r2SCAN predicts that Ga<sub>7</sub>Pt<sub>2</sub>Si (P-4m2) has a net magnetization of 0.00 μB per atom.

r2SCAN gives In<sub>3</sub>Mg<sub>4</sub>N (P-3m1) a net magnetization of 0.00 μB per atom.

r2SCAN predicts that PdKCsC<sub>2</sub> (P3m1) has a net magnetization of 0.00 μB per atom.

r2SCAN gives LuSF (Pnma) a net magnetization of 0.00 μB per atom.

r2SCAN predicts that ScCaS<sub>2</sub> (R-3m) has a net magnetization of 0.00 μB per atom.

r2SCAN gives PtScP (P-6m2) a net magnetization of 0.00 μB per atom.

r2SCAN gives Li2Ni12P7 (P-6) a net magnetization of 0.00 μB per atom.

r2SCAN predicts that Ni<sub>12</sub>SrB<sub>6</sub> (R-3m) has a net magnetization of 0.00 μB per atom.

r2SCAN gives Au<sub>2</sub>NaSi<sub>2</sub> (I4/mmm) a net magnetization of 0.00 μB per atom.

r2SCAN predicts that Na6HgCd (Fm-3m) has a net magnetization of 0.00 μB per atom.

r2SCAN+rVV10 gives CdBaLi<sub>2</sub>As<sub>2</sub> (P2<sub>1</sub>/c) a net magnetization of 0.00 μB per atom.

r2SCAN+rVV10 gives CsBSe2 (Cmce) a net magnetization of 0.00 μB per atom.

HSE06 predicts that ThSn2O4 (I4/mmm) has a net magnetization of 0.00 μB per atom.

r2SCAN gives NiCuSn2 (P-3m1) a net magnetization of 0.00 μB per atom.

HSE06 predicts that CdRbP (P6<sub>3</sub>/mmc) has a net magnetization of 0.00 μB per atom.

r2SCAN predicts that Li6Zr4S11 (C2/m) has a net magnetization of 0.00 μB per atom.

r2SCAN predicts that AlPtNb<sub>2</sub> (F-43m) has a net magnetization of 0.22 μB per atom.

r2SCAN predicts that TiHfN<sub>2</sub> (R-3m) has a net magnetization of 0.00 μB per atom.

r2SCANh gives TlRbI<sub>6</sub> (Pmn2<sub>1</sub>) a net magnetization of 0.00 μB per atom.

r2SCAN gives ZnMg<sub>2</sub>Y<sub>2</sub> (I4/mmm) a net magnetization of 0.00 μB per atom.

PBEsol predicts that Pt<sub>4</sub>RhCeSi (P4/mmm) has a net magnetization of 0.00 μB per atom.

r2SCAN+rVV10 gives TiCu<sub>4</sub>Te<sub>4</sub> (P-43m) a net magnetization of 0.00 μB per atom.

r2SCAN+rVV10 gives Sn<sub>2</sub>Tc<sub>5</sub>ReAs<sub>12</sub> (Fmm2) a net magnetization of 0.00 μB per atom.

r2SCAN+rVV10 gives Na<sub>2</sub>As<sub>2</sub>SeS<sub>3</sub> (P1) a net magnetization of 0.00 μB per atom.

r2SCAN predicts that AlIn<sub>3</sub>O<sub>6</sub> (R3) has a net magnetization of 0.00 μB per atom.

r2SCAN+rVV10 gives KCl<sub>3</sub> (Pa-3) a net magnetization of 0.00 μB per atom.

r2SCAN gives ReAl<sub>2</sub>N<sub>4</sub> (Fd-3m) a net magnetization of 0.14 μB per atom.

HSE06+D3 predicts that SrCaS4 (I422) has a net magnetization of 0.00 μB per atom.

r2SCAN gives Cd3(BO3)As (R3c) a net magnetization of 0.00 μB per atom.

r2SCAN gives MgHCl (P4/nmm) a net magnetization of 0.00 μB per atom.

r2SCAN gives CdCu<sub>2</sub>Zr<sub>2</sub> (P4/mbm) a net magnetization of 0.00 μB per atom.

r2SCAN predicts that BeNaF<sub>3</sub> (P2<sub>1</sub>) has a net magnetization of 0.00 μB per atom.